* ScZr5Rh6 intermetallic in Cmmm, orthorhombic, (010) facet, thickness t = 20.7 Å: DFT (PBEsol) surface energy 1.6 J/m2
* Cs2N3Br in P4/mbm, (100) surface, 12.5 Å film: HSE06 hybrid DFT ionization energy 5.7 eV